Calculated properties

| Formula | System | Functional | ⟨d(Li–As)⟩ (defect Li, 4 neighbors, 64-site cell, 1 k-point) [Å] | net integrated spin magnetization [μ_B] |
|---|---|---|---|---|
| AsGa | Li substitutional on Ga (Li<sub>Ga</sub>), defect charge -2, local symmetry Td | DFT-r2SCAN | 2.413 | 0 |